Computed values

When tetragonal CuPt3Fe2 (P4/mmm) is calculated with EAM (force field), the volume is 13 Å³/atom. When orthorhombic GaCsH4(100) (Pnma) (9.9 Å thick layer) is calculated with HISS+SOC (remark: doubtful: it includes the strain energy of another functional's geometry), the surface energy per unit area is 0.1 J/m². When the Al_Sn defect (next to 2 Si and 2 Sn) in monoclinic ordered Sn0.25Ge0.1875Si0.5625 (Pm) (1 in every 8 substituted) is calculated with HSE06 (remark: doubtful: it includes the strain energy of another functional's geometry), the ΔE_sub is 0.2 eV. When tetragonal Pd9WMgLi (I4/mmm) is calculated with HISS, the calculated Eg is 0.0 eV. When the neutral V_Pd defect in rhombohedral AgAu2PdCa4 (R-3m) (32-atom supercell) is calculated with HSE06, the DOS within ~0.4 eV of EF is 0.496 states/eV per atom. When a neutral Ca interstitial in Ca2Ag5Zn2 (P4/mmm) (36-atom cell) is calculated with HSE06, the DOS within ~0.4 eV of EF is 0.334 states/eV per atom. When tetragonal NiCaAsN(100) (P4/nmm) (5.5 Å thick layer) is calculated with BEEF-vdW (remark: doubtful: it includes the strain energy of another functional's geometry), the surface energy per unit area is 1.1 J/m². When a neutral Al vacancy (3-fold site) in LuAl3C3 (P63/mmc) (56-atom cell) is calculated with r²SCAN (remark: doubtful: the moment doesn't fit the electron count, so bands are partly filled on this k-mesh), the net spin magnetization integrated over the cell is 1.99 Bohr magnetons and the largest single-site spin moment (m_max) is 0.401 Bohr magnetons. We ran TASK on a (0001) film of LaBr3 (about 11 Å thick, with Cl for the outermost Br) and found that its electron affinity is 2.6 eV. We ran optPBE-vdW on the neutral V_U defect in tetragonal USbTe (P4/nmm) (24-atom supercell, referenced to the pure elements) (remark: doubtful: it includes the strain energy of another functional's geometry) and found that its formation energy is 1.5 eV. When the neutral V_S defect (site 5 of 5) in monoclinic ZnCd5S5Te (Cm) (36-atom supercell, referenced to the pure elements) is calculated with BEEF-vdW (remark: doubtful: it includes the strain energy of another functional's geometry), the formation energy is 2.3 eV. When orthorhombic PdRbCsSe2(100) (Imm2) (3.8 Å thick layer) is calculated with rev-vdW-DF2 (remark: doubtful: it includes the strain energy of another functional's geometry), the surface energy per unit area is 0.6 J/m². When orthorhombic Pt2Mg5Ba(010) (Immm) (12.2 Å thick layer) is calculated with r²SCAN, the average nearest-neighbor distance is 2.753 Å, the vertical distance between the film's topmost and bottommost nuclei is 10.92 Å and the min. internuclear distance is 2.568 Å. We ran vdW-DF-cx on the neutral V_Br defect (4-fold site) in rhombohedral potassium tribromide (KBr3) (R-3m) (Br-rich environment, 32 atoms per supercell) (remark: doubtful: it includes the strain energy of another functional's geometry) and found that its formation energy is 1.3 eV. We ran PBEsol on the (11-20) surface of V2AlN (P63/mmc) (7.1 Å film) and found that its vacuum work function is 3.9 eV. We ran vdW-DF3-opt2 on a two-dimensional crystal of monoclinic Mo2TaS6 (Cm) (1-layer) and found that its DOS within ~0.2 eV of EF is 0.321 states/eV per atom. We ran HSE06 on the Ti_Nb defect in tetragonal Nb2Ge (I4/mcm) (1 in every 16 substituted) and found that its DOS within ~0.4 eV of EF is 0.535 states/eV per atom. We ran HSE06 on the Ru_Zn defect in sphalerite zinc selenide (1 in every 16 substituted) (remark: doubtful: a missing or small moment may come from starting with too little spin, or none) and found that its net spin magnetization integrated over the cell is 2 Bohr magnetons and its largest single-site spin moment (m_max) is 1.639 Bohr magnetons. We ran HSE06 on Heusler CuNi2Sb(110) (6.3 Å thick layer) and found that its vacuum work function is 4.6 eV. We ran r²SCAN on the neutral Tl_V defect in cubic VTl2F6 (Fm-3m) (36-atom supercell) and found that its mean outward NN displacement Δr around the defect is 0.312 Å and its greatest distance moved by any host atom is 0.312 Å. When the neutral V_Ge defect (site 3 of 3) in tetragonal PdPt3Ba2Ge4 (P-4m2) (30-atom supercell) is calculated with PBEsol, the DOS within ~0.4 eV of EF is 0.482 states/eV per atom. When monoclinic WMoSr2O6 (C2/m) is calculated with LDA (remark: doubtful: it includes the strain energy of another functional's geometry), the ΔEf is -2.9 eV atom⁻¹. When tetragonal CrMoTa4(110) (P4/mmm) (4.5 Å thick layer) is calculated with HSE06, the calculated Eg is 0.0 eV. We ran LDA on monoclinic Hf2Sc2N3(110) (C2/m) (9.1 Å thick layer) and found that its vacuum work function is 2.9 eV.